First-principles data

Within r²SCAN, TeSe5 (C2) (remark: doubtful: it includes the strain energy of another functional's geometry) is found to have a formation energy from the elements of 0.05 eV atom⁻¹.
Within r2SCAN+D3(BJ), ordered InSbSe0.25S0.75 (Cm) is found to have a formation energy from the elements of -0.45 eV atom⁻¹.